Calculated properties

compound; space group; method; remark; energy of formation [eV/atom]
LaCdGa; P6₃/mmc; r²SCAN; -; -0.6
MgHfTiAg; P4mm; HSE; doubtful: it includes the strain energy of another functional's geometry; -0.1
C₁₆H₂₂Br₆F₂N₂Sn; P-1; DFT-LDA; -; -0.4
Y₂Mn₃CoGa₄; P-4m2; r²SCAN; not the ground state; -0.4
VCr2Mn3; P4/mmm; r²SCAN; doubtful: a missing or small moment may come from starting with too little spin, or none; 0.2
LaGe₄C₄; P-6m2; r²SCAN; -; 0.7
MnWCo₃; Cc; PET-OMat-S (machine-learned potential); -; 0.1
BaAsF; Cmcm; r²SCAN; -; -2.6